Formula	Functional	Remark	Activation energy from the adsorbed reactant [eV]
surface reaction Al(CH3)3Cl_ads → Al(CH3)2Cl_ads + CH3_ads on Al3Ta(110), Al termination	RPBE//rev-vdW-DF2	an earlier saddle may be higher	0.33
elementary step CH3N(CH)CH2* + * → CH3N(C)CH2* + H* on Ir(111)	r2SCAN+rVV10//rev-vdW-DF2	the same calculation in rev-vdW-DF2 missed its lab check	0.65